Simulation summary

Q: What does r2SCAN give for monoclinic Cd₃Ga₃Bi₃SeS₂ (Cm, no. 8)?
A: The mean atomic volume is 29.2 Å3/atom.